Formula	Symmetry	Theory	Density [g/cm3]	Nearest-neighbor distance averaged over all atoms [Å]	a [Å]	b-axis length [Å]	Lattice parameter c [Å]	Conventional-cell β [degrees]
Pt3Ni5GeSi7	Pm, No. 6	DFT-PBE	8.726	2.349	5.358	3.477	11.73	90.07